With r2SCAN meta-GGA, we obtain for an O atom (of a hydroxyl; neighbours In at 2.09 Å (which has 5 O), In at 2.14 Å (6 O), In at 2.52 Å (7 O); H at 0.996 Å; 1.0 Å from the defect) at interstitial H (charge +1; as a hydroxyl; nearest metals Zn at 2.5 Å, In at 2.6 Å, In at 2.6 Å, In at 2.7 Å and Ga at 2.9 Å) in amorphous InGaZnO4 with a low mass density of 5.53 g cm⁻³ (remark: not checked against measurements; a learned potential made the glass; without the cell's charged background, about 0.2 eV higher per unit of positive charge; with the core hole its sign may differ) an initial-state O 1s core-level shift (CLS) from the mean O binding energy in the defect-free film of 0.56 eV and an initial-state O 1s core-level binding energy shift relative to the same atom in the defect-free structure of 1.21 eV.